Calculated properties

CuAg3Mo2Te8 (space group F222) by SevenNet-0 (machine-learned potential) (remark: doubtful: it includes the strain energy of another functional's geometry) -> ΔE_mix vs. P-42m Cu2MoTe4 and P-42m Ag2MoTe4 -2.632 meV atom⁻¹